Simulation summary

the reactant complex of the gas-phase insertion WOCl4 + SiHCl → WO(SiHCl2)Cl3, singlet / r²SCAN-D4//ωB97X-D3(BJ) (remark: not checked against measurements) / ΔH_298 with respect to the isolated reactants: -76.9 kJ mol⁻¹
the product complex of the gas-phase abstraction Co(acac)2 + O → Co(CH3C(O)CHC(CH2)O)(acac) + OH, sextet; acac: acetylacetonate / PW6B95-D3(BJ)//ωB97X-D3(BJ) (remark: not checked against measurements) / ΔH_298 with respect to the isolated reactants: -164.7 kJ mol⁻¹
the reactant complex of the gas-phase abstraction Ru(MeCp)2 + CH3 → Ru(cyclo[C(CH2)CHCHCHCH])(MeCp) + CH4, doublet / r²SCAN-D4//ωB97X-D3(BJ) (remark: not checked against measurements) / ΔH_298 with respect to the isolated reactants: 0.6 kJ mol⁻¹
product complex of the gas-phase ligand exchange Cu(iPr-amd) + AlI3 → CuI + Al(iPr-amd)I2, singlet; iPr-amd: N,N'-diisopropylacetamidinate / PW6B95-D3(BJ)//ωB97X-D3(BJ) (remark: not checked against measurements) / ΔH_298 with respect to the isolated reactants: -358.1 kJ mol⁻¹